{"compound": "Ag₂GeS₃", "space_group": "#36", "method": "r2SCAN meta-GGA", "m_e* [m_e]": 0.20}
{"compound": "Cl₆Li₂Pa", "space_group": "#136", "method": "r2SCAN meta-GGA", "m_e* [m_e]": 16.00}
{"compound": "Mg₃Se₂Te", "space_group": "#9", "method": "r²SCAN+rVV10", "m_e* [m_e]": 0.21}
{"compound": "O₁₂Rb₂TcU₃", "space_group": "#166", "method": "r2SCAN meta-GGA", "m_e* [m_e]": 16.00}